1. Ca1 Mn8 O16 (#7): r²SCAN+U me*[010] 5.4 m₀, effective electron mass at 5° to the a* axis 6.3 m₀